Simulation summary

With rVV10, we obtain for Na1 Rb1 S2 Zn1 (C2/c, monoclinic) (remark: doubtful: it includes the strain energy of another functional's geometry) a ΔH_f of -1.14 eV/atom.
Calculations on Ag1 In1 Sn1 Zr1 (Pmmm, orthorhombic) with r2SCAN meta-GGA yield a ΔH_f of -0.29 eV/atom.
With optPBE-vdW, we obtain for Ga1 Mg1 Pd4 Zn2 (P4/mmm, tetragonal) a ΔH_f of -0.61 eV/atom.
With vdW-DF3-opt2, we obtain for Nb1 Se2 Te2 Zr1 (P2/m, monoclinic) a ΔH_f of -0.87 eV/atom.
With MACE-MPA-0 (machine-learned potential), we obtain for Ag1 Al1 Se1 Te1 (Cc, monoclinic) a ΔH_f of -0.50 eV/atom.
Calculations on C2 Hf1 Nb2 (Immm, orthorhombic) with SOGGA yield a ΔH_f of -0.74 eV/atom.
With rMS-RPBEl, we obtain for cubic Ti₂C (remark: doubtful: it includes the strain energy of another functional's geometry) a ΔH_f of -0.69 eV/atom.
With r2SCAN meta-GGA, we obtain for CaAlNi4 (F-43m) a ΔH_f of -0.19 eV/atom.
Calculations on Br3 F1 Na4 (Pm3̄m, cubic) with DFT (PBEsol) yield a ΔH_f of -1.81 eV/atom.
Calculations on kesterite Cu₂ZnGeTe₄ with DFT (PBEsol) yield a ΔH_f of -0.14 eV/atom.
Calculations on Ag1 Li1 Mg2 (Fm3̄m, cubic) with DFT (PBEsol) yield a ΔH_f of -0.22 eV/atom.
With HSE06 hybrid DFT, we obtain for Lu3 S4 (C2/m, monoclinic) a ΔH_f of -2.22 eV/atom.
Calculations on ferroelectric orthorhombic HfO₂ with r2SCAN meta-GGA yield a ΔH_f of -3.78 eV/atom. Experiment gives HfO2 (phase not stated) a formation enthalpy of -1113.7 kJ/mol.
With r2SCAN meta-GGA, we obtain for Sn4Ge2Si3C3 (Cm) a ΔH_f of 0.64 eV/atom.
Calculations on Cs2 S2 Se2 Sr1 Zn2 (C2/m, monoclinic) with optB88-vdW yield a ΔH_f of -1.37 eV/atom.
Calculations on Cs1 K1 Se1 (F4̄3m, cubic) with MACE-MPA-0+D3(BJ) (machine-learned potential) yield a ΔH_f of -1.11 eV/atom.